{"formula": "RbSnInBr4Cl2", "sg": "C2", "xc": "PET-MAD-S 1.6 (machine-learned potential)", "remark": "doubtful: the cell and its end members may not have kept one structure", "energy of mixing from RbSnInCl6 and RbSnInBr6 in the P312 structure [meV/atom]": -2.218}